Relaxed structures from a DFT study of Ir(acac)3 adsorbed on Ir(111) precovered with 23.0 B per nm²

They can include metastable forms and reference structures, such as a clean host or a free molecule. Learned potentials proposed many of the starting structures, and made any amorphous part.

A slab (B37Ir150), relaxed in rev-vdW-DF2 with the first 100 atoms held:
187
Lattice="13.643 0 0 -6.8215 11.8152 0 0 0 27.5" pbc="T T F"
Ir 1.364 0.788 6
Ir 4.093 0.788 6
Ir 6.821 0.788 6
Ir 9.55 0.788 6
Ir 12.279 0.788 6
Ir 0 3.151 6
Ir 2.729 3.151 6
Ir 5.457 3.151 6
Ir 8.186 3.151 6
Ir 10.914 3.151 6
Ir -1.364 5.514 6
Ir 1.364 5.514 6
Ir 4.093 5.514 6
Ir 6.822 5.514 6
Ir 9.55 5.514 6
Ir -2.729 7.877 6
Ir 0 7.877 6
Ir 2.729 7.877 6
Ir 5.457 7.877 6
Ir 8.186 7.877 6
Ir -4.093 10.24 6
Ir -1.364 10.24 6
Ir 1.364 10.24 6
Ir 4.093 10.24 6
Ir 6.822 10.24 6
Ir 0 0 8.228
Ir 2.729 0 8.228
Ir 5.457 0 8.228
Ir 8.186 0 8.228
Ir 10.914 0 8.228
Ir -1.364 2.363 8.228
Ir 1.364 2.363 8.228
Ir 4.093 2.363 8.228
Ir 6.822 2.363 8.228
Ir 9.55 2.363 8.228
Ir -2.729 4.726 8.228
Ir 0 4.726 8.228
Ir 2.729 4.726 8.228
Ir 5.457 4.726 8.228
Ir 8.186 4.726 8.228
Ir -4.093 7.089 8.228
Ir -1.364 7.089 8.228
Ir 1.364 7.089 8.228
Ir 4.093 7.089 8.228
Ir 6.821 7.089 8.228
Ir -5.457 9.452 8.228
Ir -2.729 9.452 8.228
Ir 0 9.452 8.228
Ir 2.729 9.452 8.228
Ir 5.457 9.452 8.228
Ir 0 1.575 10.456
Ir 2.729 1.575 10.456
Ir 5.457 1.575 10.456
Ir 8.186 1.575 10.456
Ir 10.914 1.575 10.456
Ir -1.364 3.938 10.456
Ir 1.364 3.938 10.456
Ir 4.093 3.938 10.456
Ir 6.822 3.938 10.456
Ir 9.55 3.938 10.456
Ir -2.729 6.301 10.456
Ir 0 6.301 10.456
Ir 2.729 6.301 10.456
Ir 5.457 6.301 10.456
Ir 8.186 6.301 10.456
Ir -4.093 8.665 10.456
Ir -1.364 8.665 10.456
Ir 1.364 8.665 10.456
Ir 4.093 8.665 10.456
Ir 6.821 8.665 10.456
Ir -5.457 11.027 10.456
Ir -2.729 11.027 10.456
Ir 0 11.027 10.456
Ir 2.729 11.027 10.456
Ir 5.457 11.027 10.456
Ir 1.364 0.788 12.684
Ir 4.093 0.788 12.684
Ir 6.821 0.788 12.684
Ir 9.55 0.788 12.684
Ir 12.279 0.788 12.684
Ir 0 3.151 12.684
Ir 2.729 3.151 12.684
Ir 5.457 3.151 12.684
Ir 8.186 3.151 12.684
Ir 10.914 3.151 12.684
Ir -1.364 5.514 12.684
Ir 1.364 5.514 12.684
Ir 4.093 5.514 12.684
Ir 6.822 5.514 12.684
Ir 9.55 5.514 12.684
Ir -2.729 7.877 12.684
Ir 0 7.877 12.684
Ir 2.729 7.877 12.684
Ir 5.457 7.877 12.684
Ir 8.186 7.877 12.684
Ir -4.093 10.24 12.684
Ir -1.364 10.24 12.684
Ir 1.364 10.24 12.684
Ir 4.093 10.24 12.684
Ir 6.822 10.24 12.684
Ir 0.012 0.004 14.867
Ir 2.736 0.015 14.902
Ir 8.18 0.001 14.903
Ir 10.915 0.005 14.886
Ir 12.251 2.331 14.897
Ir 4.09 2.359 14.88
Ir 6.821 2.361 14.894
Ir 9.55 2.364 14.948
Ir 0.004 4.713 14.861
Ir 2.731 4.722 14.905
Ir 5.461 4.738 14.861
Ir 8.194 4.74 14.948
Ir 10.893 4.709 14.891
Ir -1.369 7.081 14.891
Ir 1.365 7.078 14.885
Ir 4.078 7.106 14.893
Ir 6.839 7.096 14.871
Ir 9.541 7.081 14.898
Ir 2.715 9.433 14.883
Ir 8.179 9.437 14.882
Ir -2.712 9.467 14.931
Ir -0.02 9.461 14.944
Ir 5.456 9.457 14.905
Ir -1.358 11.806 14.893
Ir 1.369 2.364 14.981
Ir 5.46 1.611 17.043
Ir -1.339 3.873 17.039
Ir 5.436 6.385 17.025
Ir 2.781 11 17.05
Ir 0.019 6.296 17.145
Ir 1.382 8.623 17.082
Ir -4.11 8.747 17.089
Ir -5.478 11.043 17.098
Ir 5.472 11.053 17.088
Ir 8.212 1.617 17.244
Ir 4.065 3.942 17.19
Ir 1.384 3.974 17.199
Ir 6.801 3.976 17.208
Ir -2.683 6.247 17.194
Ir -0.008 1.587 17.319
Ir 2.73 6.32 17.259
Ir 6.798 8.732 17.304
Ir -2.743 11.063 17.321
Ir 2.715 1.603 17.37
Ir 9.499 3.932 17.426
Ir 8.204 6.371 17.362
Ir -1.409 8.661 17.415
Ir 4.051 8.689 17.387
Ir 0.038 11.01 17.438
Ir 10.961 1.49 17.551
B 5.352 4.843 18.494
B -3.925 7.252 18.514
B 5.512 0.167 18.609
B -2.623 4.586 18.596
B 6.745 7.166 18.625
B 1.592 11.798 18.552
B 1.248 0.751 18.673
B -1.246 2.532 18.748
B 0.201 9.365 18.693
B 5.332 9.839 18.818
B 6.987 2.581 18.866
B 0.255 4.881 18.87
B -1.277 5.828 18.922
B -0.352 7.479 18.941
B 6.936 10.264 18.854
B 3.916 2.59 19
B 3.971 7.117 19.007
B -2.151 7.372 19.02
B -3.884 10.179 19.012
B 2.964 3.882 19.112
B 7.944 4.148 19.074
B 6.987 5.488 19.145
B -3.152 8.742 19.059
B 3.238 11.49 19.104
B 2.839 0.141 19.188
B 9.53 1.269 19.22
B 5.556 1.82 19.247
B 8.763 2.69 19.163
B 1.912 5.124 19.207
B -1.205 4.113 19.341
B 5.439 6.312 19.301
B 2.244 6.832 19.332
B 1.13 8.184 19.36
B 3.757 9.887 19.418
B -5.357 11.024 19.387
B 4.215 0.944 19.51
B 2.844 8.452 19.45

A slab (B37Ir150), relaxed in rev-vdW-DF2 with the first 100 atoms held:
187
Lattice="13.643 0 0 -6.8215 11.8152 0 0 0 27.5" pbc="T T F"
Ir 1.364 0.788 6
Ir 4.093 0.788 6
Ir 6.821 0.788 6
Ir 9.55 0.788 6
Ir 12.279 0.788 6
Ir 0 3.151 6
Ir 2.729 3.151 6
Ir 5.457 3.151 6
Ir 8.186 3.151 6
Ir 10.914 3.151 6
Ir -1.364 5.514 6
Ir 1.364 5.514 6
Ir 4.093 5.514 6
Ir 6.822 5.514 6
Ir 9.55 5.514 6
Ir -2.729 7.877 6
Ir 0 7.877 6
Ir 2.729 7.877 6
Ir 5.457 7.877 6
Ir 8.186 7.877 6
Ir -4.093 10.24 6
Ir -1.364 10.24 6
Ir 1.364 10.24 6
Ir 4.093 10.24 6
Ir 6.822 10.24 6
Ir 0 0 8.228
Ir 2.729 0 8.228
Ir 5.457 0 8.228
Ir 8.186 0 8.228
Ir 10.914 0 8.228
Ir -1.364 2.363 8.228
Ir 1.364 2.363 8.228
Ir 4.093 2.363 8.228
Ir 6.822 2.363 8.228
Ir 9.55 2.363 8.228
Ir -2.729 4.726 8.228
Ir 0 4.726 8.228
Ir 2.729 4.726 8.228
Ir 5.457 4.726 8.228
Ir 8.186 4.726 8.228
Ir -4.093 7.089 8.228
Ir -1.364 7.089 8.228
Ir 1.364 7.089 8.228
Ir 4.093 7.089 8.228
Ir 6.821 7.089 8.228
Ir -5.457 9.452 8.228
Ir -2.729 9.452 8.228
Ir 0 9.452 8.228
Ir 2.729 9.452 8.228
Ir 5.457 9.452 8.228
Ir 0 1.575 10.456
Ir 2.729 1.575 10.456
Ir 5.457 1.575 10.456
Ir 8.186 1.575 10.456
Ir 10.914 1.575 10.456
Ir -1.364 3.938 10.456
Ir 1.364 3.938 10.456
Ir 4.093 3.938 10.456
Ir 6.822 3.938 10.456
Ir 9.55 3.938 10.456
Ir -2.729 6.301 10.456
Ir 0 6.301 10.456
Ir 2.729 6.301 10.456
Ir 5.457 6.301 10.456
Ir 8.186 6.301 10.456
Ir -4.093 8.665 10.456
Ir -1.364 8.665 10.456
Ir 1.364 8.665 10.456
Ir 4.093 8.665 10.456
Ir 6.821 8.665 10.456
Ir -5.457 11.027 10.456
Ir -2.729 11.027 10.456
Ir 0 11.027 10.456
Ir 2.729 11.027 10.456
Ir 5.457 11.027 10.456
Ir 1.364 0.788 12.684
Ir 4.093 0.788 12.684
Ir 6.821 0.788 12.684
Ir 9.55 0.788 12.684
Ir 12.279 0.788 12.684
Ir 0 3.151 12.684
Ir 2.729 3.151 12.684
Ir 5.457 3.151 12.684
Ir 8.186 3.151 12.684
Ir 10.914 3.151 12.684
Ir -1.364 5.514 12.684
Ir 1.364 5.514 12.684
Ir 4.093 5.514 12.684
Ir 6.822 5.514 12.684
Ir 9.55 5.514 12.684
Ir -2.729 7.877 12.684
Ir 0 7.877 12.684
Ir 2.729 7.877 12.684
Ir 5.457 7.877 12.684
Ir 8.186 7.877 12.684
Ir -4.093 10.24 12.684
Ir -1.364 10.24 12.684
Ir 1.364 10.24 12.684
Ir 4.093 10.24 12.684
Ir 6.822 10.24 12.684
Ir 0.011 0.004 14.866
Ir 2.739 0.014 14.898
Ir 10.913 0.004 14.881
Ir 12.265 2.337 14.91
Ir 4.09 2.36 14.886
Ir 6.824 2.357 14.893
Ir 9.548 2.363 14.943
Ir 0.008 4.724 14.874
Ir 2.732 4.712 14.91
Ir 5.46 4.734 14.871
Ir 8.186 4.743 14.925
Ir 10.879 4.711 14.871
Ir -1.36 7.09 14.905
Ir 1.36 7.076 14.897
Ir 4.076 7.104 14.893
Ir 6.84 7.096 14.869
Ir 9.535 7.086 14.875
Ir 2.715 9.435 14.887
Ir 8.181 9.431 14.872
Ir -2.715 9.466 14.929
Ir 5.452 9.46 14.911
Ir -1.356 11.802 14.89
Ir 1.357 11.813 14.907
Ir 1.374 2.368 14.985
Ir -0.015 9.454 14.954
Ir 5.471 1.602 17.04
Ir -1.427 3.911 17.036
Ir -2.693 6.262 17.041
Ir 5.443 6.386 17.028
Ir 1.358 8.614 17.112
Ir -4.095 8.744 17.113
Ir -5.473 11.031 17.058
Ir 2.769 11.014 17.053
Ir 5.475 11.089 17.091
Ir 4.061 3.921 17.236
Ir 6.812 3.974 17.199
Ir -0.025 6.274 17.188
Ir 2.746 6.303 17.205
Ir -0.004 1.579 17.344
Ir 8.198 1.617 17.285
Ir 1.369 3.955 17.346
Ir 8.222 6.353 17.337
Ir 6.807 8.733 17.279
Ir -2.732 11.038 17.299
Ir 2.746 1.571 17.359
Ir 9.527 3.954 17.398
Ir -1.41 8.605 17.407
Ir 4.061 8.702 17.363
Ir 10.958 1.515 17.455
Ir 0.027 10.968 17.479
B 5.372 4.843 18.499
B -3.858 7.162 18.482
B 5.495 0.168 18.618
B 6.772 7.175 18.605
B 1.582 11.794 18.568
B 1.302 0.675 18.652
B -0.169 3.146 18.652
B 11.015 3.258 18.75
B 0.1 9.26 18.717
B 5.37 9.877 18.81
B 6.986 10.229 18.849
B 6.995 2.594 18.862
B 4.033 7.137 18.946
B 3.85 2.606 19.039
B 0.174 4.856 19.01
B -2.17 7.127 18.992
B -3 8.639 19.033
B -3.802 10.064 19.005
B 7.945 4.173 19.069
B 7.015 5.521 19.146
B 3.238 11.521 19.113
B 2.919 0.06 19.153
B 9.562 1.303 19.181
B 5.555 1.838 19.237
B 8.807 2.752 19.162
B 2.918 3.916 19.164
B 1.942 5.223 19.172
B 2.309 6.928 19.238
B -1.36 4.18 19.348
B 5.47 6.316 19.3
B -1.053 5.962 19.439
B 0.626 6.461 19.431
B 1.169 8.187 19.357
B 2.897 8.512 19.378
B 3.795 9.942 19.388
B -5.279 10.946 19.357
B 4.215 0.978 19.534

A slab (B37Ir150), relaxed in rev-vdW-DF2 with the first 100 atoms held:
187
Lattice="13.643 0 0 -6.8215 11.8152 0 0 0 27.5" pbc="T T F"
Ir 1.364 0.788 6
Ir 4.093 0.788 6
Ir 6.821 0.788 6
Ir 9.55 0.788 6
Ir 12.279 0.788 6
Ir 0 3.151 6
Ir 2.729 3.151 6
Ir 5.457 3.151 6
Ir 8.186 3.151 6
Ir 10.914 3.151 6
Ir -1.364 5.514 6
Ir 1.364 5.514 6
Ir 4.093 5.514 6
Ir 6.822 5.514 6
Ir 9.55 5.514 6
Ir -2.729 7.877 6
Ir 0 7.877 6
Ir 2.729 7.877 6
Ir 5.457 7.877 6
Ir 8.186 7.877 6
Ir -4.093 10.24 6
Ir -1.364 10.24 6
Ir 1.364 10.24 6
Ir 4.093 10.24 6
Ir 6.822 10.24 6
Ir 0 0 8.228
Ir 2.729 0 8.228
Ir 5.457 0 8.228
Ir 8.186 0 8.228
Ir 10.914 0 8.228
Ir -1.364 2.363 8.228
Ir 1.364 2.363 8.228
Ir 4.093 2.363 8.228
Ir 6.822 2.363 8.228
Ir 9.55 2.363 8.228
Ir -2.729 4.726 8.228
Ir 0 4.726 8.228
Ir 2.729 4.726 8.228
Ir 5.457 4.726 8.228
Ir 8.186 4.726 8.228
Ir -4.093 7.089 8.228
Ir -1.364 7.089 8.228
Ir 1.364 7.089 8.228
Ir 4.093 7.089 8.228
Ir 6.821 7.089 8.228
Ir -5.457 9.452 8.228
Ir -2.729 9.452 8.228
Ir 0 9.452 8.228
Ir 2.729 9.452 8.228
Ir 5.457 9.452 8.228
Ir 0 1.575 10.456
Ir 2.729 1.575 10.456
Ir 5.457 1.575 10.456
Ir 8.186 1.575 10.456
Ir 10.914 1.575 10.456
Ir -1.364 3.938 10.456
Ir 1.364 3.938 10.456
Ir 4.093 3.938 10.456
Ir 6.822 3.938 10.456
Ir 9.55 3.938 10.456
Ir -2.729 6.301 10.456
Ir 0 6.301 10.456
Ir 2.729 6.301 10.456
Ir 5.457 6.301 10.456
Ir 8.186 6.301 10.456
Ir -4.093 8.665 10.456
Ir -1.364 8.665 10.456
Ir 1.364 8.665 10.456
Ir 4.093 8.665 10.456
Ir 6.821 8.665 10.456
Ir -5.457 11.027 10.456
Ir -2.729 11.027 10.456
Ir 0 11.027 10.456
Ir 2.729 11.027 10.456
Ir 5.457 11.027 10.456
Ir 1.364 0.788 12.684
Ir 4.093 0.788 12.684
Ir 6.821 0.788 12.684
Ir 9.55 0.788 12.684
Ir 12.279 0.788 12.684
Ir 0 3.151 12.684
Ir 2.729 3.151 12.684
Ir 5.457 3.151 12.684
Ir 8.186 3.151 12.684
Ir 10.914 3.151 12.684
Ir -1.364 5.514 12.684
Ir 1.364 5.514 12.684
Ir 4.093 5.514 12.684
Ir 6.822 5.514 12.684
Ir 9.55 5.514 12.684
Ir -2.729 7.877 12.684
Ir 0 7.877 12.684
Ir 2.729 7.877 12.684
Ir 5.457 7.877 12.684
Ir 8.186 7.877 12.684
Ir -4.093 10.24 12.684
Ir -1.364 10.24 12.684
Ir 1.364 10.24 12.684
Ir 4.093 10.24 12.684
Ir 6.822 10.24 12.684
Ir 0.018 0.006 14.932
Ir 2.727 0.001 14.939
Ir 10.923 0.014 14.878
Ir -1.362 2.36 14.904
Ir 1.362 2.35 14.903
Ir 4.082 2.36 14.897
Ir 6.821 2.361 14.889
Ir 9.536 2.363 14.915
Ir -0.014 4.727 14.872
Ir 2.72 4.722 14.878
Ir 5.448 4.739 14.877
Ir 8.19 4.726 14.938
Ir -1.346 7.091 14.896
Ir 1.374 7.111 14.922
Ir 4.082 7.097 14.868
Ir 6.833 7.082 14.864
Ir 9.556 7.07 14.899
Ir 2.723 9.448 14.895
Ir -5.452 9.458 14.889
Ir -2.718 9.469 14.884
Ir 0.007 9.461 14.947
Ir 5.466 9.456 14.881
Ir -1.352 11.809 14.898
Ir 1.362 11.805 14.894
Ir 10.901 4.712 14.968
Ir 5.461 1.576 17.072
Ir 10.914 1.587 17.103
Ir 1.354 3.915 17.054
Ir -0.004 6.34 17.125
Ir 5.43 6.356 17.056
Ir -1.359 8.637 17.111
Ir -4.127 8.659 17.117
Ir 6.808 8.678 17.061
Ir 2.763 11.033 17.063
Ir 5.447 10.983 17.115
Ir 2.719 1.623 17.215
Ir 4.032 3.986 17.213
Ir 6.736 3.972 17.204
Ir -2.695 6.285 17.163
Ir 2.71 6.293 17.156
Ir 4.08 8.677 17.166
Ir 8.2 1.599 17.253
Ir -1.478 3.949 17.285
Ir 9.484 3.936 17.259
Ir -2.739 11.031 17.266
Ir 0.007 1.518 17.367
Ir 8.175 6.321 17.384
Ir -5.401 11.04 17.408
Ir 0.051 10.973 17.448
Ir 1.401 8.632 17.527
B 5.511 0.066 18.638
B -0.026 4.856 18.567
B -4 7.028 18.608
B 1.566 11.786 18.616
B 6.747 2.466 18.732
B 6.668 11.623 18.668
B 12.118 2.279 18.752
B 4.011 7.09 18.765
B 6.822 7.306 18.826
B -3.066 9.299 18.831
B -0.155 9.304 18.779
B -0.057 3.144 18.853
B 2.651 3.298 18.868
B 5.318 4.683 18.898
B 7.93 4.203 19.029
B 1.281 5.865 19.013
B -4.971 9.574 18.988
B 6.946 5.526 19.084
B 2.2 7.223 19.069
B 3.142 8.643 19.096
B 8.47 2.66 19.214
B 4.489 3.311 19.248
B -3.83 10.835 19.188
B 3.216 11.541 19.171
B 11.021 1.181 19.333
B 5.255 1.682 19.263
B 3.538 1.948 19.25
B 1.263 4.118 19.341
B 5.449 6.342 19.289
B -2.584 7.479 19.251
B 7.113 8.968 19.292
B 5 11.48 19.332
B 3.956 0.353 19.384
B 9.319 1.27 19.402
B -1.503 8.613 19.403
B 4.064 10.021 19.37
B 5.866 10.089 19.404

A slab (B37Ir150), relaxed in rev-vdW-DF2 with the first 100 atoms held:
187
Lattice="13.643 0 0 -6.8215 11.8152 0 0 0 27.5" pbc="T T F"
Ir 1.364 0.788 6
Ir 4.093 0.788 6
Ir 6.821 0.788 6
Ir 9.55 0.788 6
Ir 12.279 0.788 6
Ir 0 3.151 6
Ir 2.729 3.151 6
Ir 5.457 3.151 6
Ir 8.186 3.151 6
Ir 10.914 3.151 6
Ir -1.364 5.514 6
Ir 1.364 5.514 6
Ir 4.093 5.514 6
Ir 6.822 5.514 6
Ir 9.55 5.514 6
Ir -2.729 7.877 6
Ir 0 7.877 6
Ir 2.729 7.877 6
Ir 5.457 7.877 6
Ir 8.186 7.877 6
Ir -4.093 10.24 6
Ir -1.364 10.24 6
Ir 1.364 10.24 6
Ir 4.093 10.24 6
Ir 6.822 10.24 6
Ir 0 0 8.228
Ir 2.729 0 8.228
Ir 5.457 0 8.228
Ir 8.186 0 8.228
Ir 10.914 0 8.228
Ir -1.364 2.363 8.228
Ir 1.364 2.363 8.228
Ir 4.093 2.363 8.228
Ir 6.822 2.363 8.228
Ir 9.55 2.363 8.228
Ir -2.729 4.726 8.228
Ir 0 4.726 8.228
Ir 2.729 4.726 8.228
Ir 5.457 4.726 8.228
Ir 8.186 4.726 8.228
Ir -4.093 7.089 8.228
Ir -1.364 7.089 8.228
Ir 1.364 7.089 8.228
Ir 4.093 7.089 8.228
Ir 6.821 7.089 8.228
Ir -5.457 9.452 8.228
Ir -2.729 9.452 8.228
Ir 0 9.452 8.228
Ir 2.729 9.452 8.228
Ir 5.457 9.452 8.228
Ir 0 1.575 10.456
Ir 2.729 1.575 10.456
Ir 5.457 1.575 10.456
Ir 8.186 1.575 10.456
Ir 10.914 1.575 10.456
Ir -1.364 3.938 10.456
Ir 1.364 3.938 10.456
Ir 4.093 3.938 10.456
Ir 6.822 3.938 10.456
Ir 9.55 3.938 10.456
Ir -2.729 6.301 10.456
Ir 0 6.301 10.456
Ir 2.729 6.301 10.456
Ir 5.457 6.301 10.456
Ir 8.186 6.301 10.456
Ir -4.093 8.665 10.456
Ir -1.364 8.665 10.456
Ir 1.364 8.665 10.456
Ir 4.093 8.665 10.456
Ir 6.821 8.665 10.456
Ir -5.457 11.027 10.456
Ir -2.729 11.027 10.456
Ir 0 11.027 10.456
Ir 2.729 11.027 10.456
Ir 5.457 11.027 10.456
Ir 1.364 0.788 12.684
Ir 4.093 0.788 12.684
Ir 6.821 0.788 12.684
Ir 9.55 0.788 12.684
Ir 12.279 0.788 12.684
Ir 0 3.151 12.684
Ir 2.729 3.151 12.684
Ir 5.457 3.151 12.684
Ir 8.186 3.151 12.684
Ir 10.914 3.151 12.684
Ir -1.364 5.514 12.684
Ir 1.364 5.514 12.684
Ir 4.093 5.514 12.684
Ir 6.822 5.514 12.684
Ir 9.55 5.514 12.684
Ir -2.729 7.877 12.684
Ir 0 7.877 12.684
Ir 2.729 7.877 12.684
Ir 5.457 7.877 12.684
Ir 8.186 7.877 12.684
Ir -4.093 10.24 12.684
Ir -1.364 10.24 12.684
Ir 1.364 10.24 12.684
Ir 4.093 10.24 12.684
Ir 6.822 10.24 12.684
Ir 0.011 0.006 14.865
Ir 2.737 0.017 14.898
Ir 10.914 0.005 14.884
Ir 12.257 2.331 14.903
Ir 4.089 2.36 14.882
Ir 6.819 2.357 14.889
Ir 0.001 4.722 14.878
Ir 2.725 4.713 14.918
Ir 5.458 4.737 14.865
Ir 8.19 4.741 14.935
Ir 10.889 4.7 14.871
Ir -1.365 7.085 14.912
Ir 1.362 7.078 14.895
Ir 4.08 7.105 14.889
Ir 6.839 7.097 14.868
Ir 9.534 7.083 14.876
Ir 2.714 9.433 14.884
Ir 8.183 9.433 14.877
Ir -2.716 9.467 14.926
Ir 5.455 9.459 14.906
Ir -1.357 11.802 14.891
Ir 1.357 11.812 14.901
Ir 1.366 2.37 14.995
Ir 9.552 2.364 14.95
Ir -0.018 9.456 14.957
Ir 5.465 1.601 17.039
Ir -1.363 3.904 17.031
Ir 5.447 6.388 17.031
Ir 2.77 11.006 17.049
Ir -2.7 6.255 17.094
Ir 1.367 8.621 17.102
Ir -4.089 8.748 17.109
Ir -5.472 11.037 17.071
Ir 5.479 11.066 17.078
Ir 8.204 1.605 17.242
Ir 4.068 3.929 17.224
Ir 6.798 3.976 17.194
Ir -0.008 6.29 17.179
Ir 2.757 6.316 17.215
Ir -0.003 1.595 17.348
Ir 1.374 3.964 17.279
Ir 6.813 8.735 17.29
Ir -2.735 11.054 17.301
Ir 2.718 1.591 17.355
Ir 9.489 3.927 17.37
Ir 8.217 6.375 17.351
Ir -1.409 8.621 17.412
Ir 4.071 8.708 17.373
Ir 10.965 1.501 17.539
Ir 0.031 10.971 17.481
B 5.37 4.842 18.503
B -3.864 7.207 18.51
B 5.501 0.167 18.619
B -2.672 4.642 18.559
B 6.772 7.177 18.62
B 1.589 11.793 18.566
B 1.28 0.705 18.669
B 0.121 9.258 18.716
B -1.237 2.566 18.755
B 6.984 2.588 18.849
B 5.38 9.886 18.822
B 0.196 4.923 18.93
B 4.061 7.138 18.946
B 6.995 10.236 18.854
B 3.862 2.598 19.021
B -2.125 7.194 19.002
B -3.013 8.673 19.039
B -3.81 10.097 19.009
B 2.903 0.087 19.149
B 8.765 2.707 19.147
B 2.909 3.892 19.127
B 7.956 4.154 19.053
B 7.028 5.506 19.131
B 3.267 11.535 19.079
B 9.523 1.29 19.204
B 5.551 1.836 19.236
B 1.925 5.19 19.15
B 2.358 6.926 19.243
B -1.292 4.164 19.317
B 5.486 6.306 19.312
B 1.206 8.188 19.348
B -0.966 6.056 19.445
B 2.926 8.524 19.386
B 3.81 9.954 19.398
B -5.286 10.973 19.369
B 4.219 0.97 19.534
B 0.706 6.472 19.456
